Task: estimate the r2SCAN+rVV10 result for a surface Co atom (bonded to 9 Co, and to C of the adsorbate; level with the adsorbate-free surface's top heavy atom; one of 6 alike) beside reacted Mo(CO)6 (split into C5MoO5 (on Co) and CO (on Co)) on bare Co(0001) (coverage 1.19 per nm²) (remark: other products may be lower).
Answer: shortest Co–Co bond length 2.40 Å, upper end of the Co–Co bond-length range 2.51 Å and bond length between surface Co and adsorbate C 2.02 Å